At the DFT-PBEsol level, trigonal In6PtSr2(10-10) surface in #164 (thickness t = 22.8 Å) shows a D(E) averaged from about 0.2 eV below to about 0.2 eV above EF of 0.537 states/eV per atom.

According to mBEEF, trigonal ordered Ge0.5Si2.5C in #156 has a D(E) averaged from about 0.2 eV below to about 0.2 eV above EF of 0.158 states/eV per atom.

At the DFT (LDA) level, the (100) surface of BaSr4Ca8 in C2/m (12.6 Å film) shows a D(E) averaged from about 0.2 eV below to about 0.2 eV above EF of 1.240 states/eV per atom.

At the r²SCAN+SOC level, tetragonal Ba2Cd(110) surface in #139 (thickness t = 11.9 Å) shows a D(E) averaged from about 0.2 eV below to about 0.2 eV above EF of 1.033 states/eV per atom.

According to DFT-PBEsol, MoSi2-type PdTi2(101) surface in #139 (thickness t = 11.8 Å) has a D(E) averaged from about 0.2 eV below to about 0.2 eV above EF of 0.994 states/eV per atom.

At the hybrid DFT (HSE06) level, a (010) film of Au6Ag5Sn (about 9 Å thick ({11-20} on the underlying hexagonal axes), with Pd for the outermost Ag) (remark: doubtful) shows a D(E) averaged from about 0.2 eV below to about 0.2 eV above EF of 0.277 states/eV per atom.

At the DFT-PBEsol level, tetragonal Ag3Pt(100) surface in #139 (thickness t = 8.1 Å) shows a D(E) averaged from about 0.2 eV below to about 0.2 eV above EF of 0.313 states/eV per atom.

According to DFT (LDA), a sheet of ZrSnSe4 in C2/m (1 layer) has a D(E) averaged from about 0.2 eV below to about 0.2 eV above EF of 0.226 states/eV per atom.

At the hybrid DFT (HSE06) level, trigonal CNbTa in #156 shows a D(E) averaged from about 0.2 eV below to about 0.2 eV above EF of 0.203 states/eV per atom.

At the WC level, TiTaCu in P4/nmm shows a D(E) averaged from about 0.2 eV below to about 0.2 eV above EF of 0.948 states/eV per atom.

At the DFT-PBEsol level, tetragonal CaGa2NiRu in #119 shows a D(E) averaged from about 0.2 eV below to about 0.2 eV above EF of 0.362 states/eV per atom.

According to hybrid DFT (HSE06), orthorhombic Al5CaNiPd in #44 has a D(E) averaged from about 0.2 eV below to about 0.2 eV above EF of 0.268 states/eV per atom.